Calculated properties

| Crystal | Symmetry | Theory | DOS near EF (about ±0.4 eV) [states/eV per atom] |
|---|---|---|---|
| trigonal Hf2Ta2CN3 | P-3m1 | DFT (PBEsol) | 0.308 |